compound	space group	functional	result
Sc₆C₂O	C2/m, No. 12	DFT (r2SCAN)	C11 137 GPa; C12 57.1 GPa; C13 76.4 GPa; C22 221 GPa; C23 34.6 GPa; C33 168 GPa
HfTa2Ga	Cmcm	DFT (r2SCAN)	Fermi-level DOS projected onto Hf 5d orbitals (per eV per Hf atom) 1.09; Fermi-level DOS projected onto Ta 5d orbitals (per eV per Ta atom) 0.82; Fermi-level DOS projected onto Ga 4s orbitals (per eV per Ga atom) 0.017; Fermi-level DOS projected onto Ga 4p orbitals (per eV per Ga atom) 0.25
Ca₄BiPO	I4mm, No. 107	DFT (r2SCAN)	number of electrons in occupied 6s states per Bi atom 1.8; DOS-weighted average of E − E_VBM over occupied Bi 6s states -9.96 eV; number of electrons in occupied 6p states per Bi atom 5.0; DOS-weighted average of E − E_VBM over occupied Bi 6p states -1.36 eV; number of electrons in occupied 3p states per P atom 5.0; DOS-weighted average of E − E_VBM over occupied P 3p states -1.50 eV
Sr₂MgIrO₆	I4/m, No. 87	DFT (r2SCAN)	maximum sphere-projected spin moment 1.11 Bohr magnetons